Computed values

With HSE06, we obtain for a F-on-O substitution neighboring a Ge-on-Al substitution in α-Al2O3 (space group R-3c) (charge -1, spin 1/2, about C1 symmetry, nucleus: Al with 6 O at 1.87 to 2.03 Å, 3.03 Å from the atom with the most spin) (remark: this charge is never the stable one; the isotropic part lacks core polarization) a ²⁷Al isotropic hyperfine coupling constant of 18.6 MHz and an axial part b of the aluminum-27 hyperfine interaction (A∥ = A_iso + 2b) of 3.58 MHz.